With DFT-LDA, we obtain for WSiC2 [P3m1] (-0.5% uniaxial strain along [11-20]) a theoretical E_gap of 0.00 eV.
With r²SCAN+D3(BJ), we obtain for trigonal Se (selenium) [P3_121] (+0.5% uniaxial strain parallel to [0001]) (remark: doubtful: it relaxed to a cell whose proportions differ from the given one's by over 8%) a theoretical E_gap of 1.07 eV. Experimentally, unstrained Se (P3121) has a band gap of 1.8 eV (0 K).
Calculations on monoclinic NiPt3GeSi3 [Pm] (+1% uniaxial strain parallel to [001]) with DFT (PBEsol) yield a theoretical E_gap of 0.00 eV.
With DFT (PBE), we obtain for monoclinic TaSbO5 [P2/m] ((001) biaxial strain, ε = +2.4%) a theoretical E_gap of 0.25 eV.